Formula & Symmetry & System & Functional & Result \\
\hline
As2 Bi1 Ga4 P1 & Amm2, No. 38 & - & GGA-PBEsol & shear modulus (Hill average) 34.27 GPa; Young's modulus (Hill average) 86.66 GPa; Poisson's ratio (Hill average) 0.264; longitudinal speed of sound in a polycrystal 4.310 km/s; transverse speed of sound in a polycrystal 2.439 km/s; elastic Debye temperature 279.6 K \\
Au1 Li1 O2 & C2/m, No. 12 & - & r²SCAN & median energy of the optical transitions 5.478 eV \\
SrCa2Au3 & P4/mmm & - & GGA-PBEsol & energy of formation -0.72 eV/atom \\
S1 Sb1 Zn1 & Pmn2$_{1}$, No. 31 & in the unit cell of CoSbS & r²SCAN & mean distance to the nearest neighbour 2.319 Å; mean distance from the Zn site to its 6 nearest neighbours 2.445 Å \\